DFT results

A neutral Mg vacancy (2-fold site) in Mg-Au-In compound Mg<sub>7</sub>Au<sub>2</sub>In (I4/mmm) (50-atom supercell) was studied in r²SCAN (remark: doubtful: a label or description may not fit the structure that was computed), where its mean outward NN displacement Δr around the defect equals 0.036 angstrom and its displacement d<sub>max</sub> of the most displaced host atom equals 0.192 angstrom.
Within r2SCAN+SOC, the Ta-Nb compound TaNb<sub>2</sub> (Cmmm) is found to have a density of states within about 0.4 eV of the Fermi energy of 1.339 states/eV per atom.
Within vdW-DF-cx, substitutional Cd on the Rh site in copper rhodium tin selenide (CuRhSnSe<sub>4</sub>) (Imma) (substituted fraction x = 1/4) is found to have a calculated largest spacing between adjacent energy levels near the Fermi level of 0.277 eV and a calculated electronic gap between occupied and empty levels of 0.000 eV.
Within HISS, the Ti-V-Cu compound Ti<sub>2</sub>V<sub>2</sub>Cu (Fmmm) is found to have a calculated E<sub>gap</sub> of 0.00 eV.
Ni substituting for Si in Si2CN4 (Aea2) (25% Ni) was studied in MS1 (remark: doubtful: the moment doesn't fit the electron count, so bands are partly filled on this k-mesh), where its calculated largest spacing between adjacent energy levels near the Fermi level equals 3.314 eV and its calculated electronic gap between occupied and empty levels equals 0.000 eV.
Within r²SCAN, the (001) facet of CeSF (cerium fluorosulfide) (P4/nmm) (13.8-Å-thick slab) is found to have a density of states within about 0.2 eV of the Fermi energy of 1.698 states/eV per atom, a spin polarisation near the Fermi level of 99.97 % and a largest on-site spin moment of 0.984 μ_B.
Within HSE06, CsKMg<sub>2</sub>SbAs (Imm2) is found to have a S-wave velocity of the polycrystalline material of 1.887 km/s and a θ<sub>D</sub> from the mean sound velocity of 194.3 K.
yttrium scandium hafnium carbide (YSc<sub>2</sub>Hf<sub>3</sub>C<sub>6</sub>) (C2/m) was studied in HSE06, where its density of states within about 0.4 eV of the Fermi energy equals 0.396 states/eV per atom.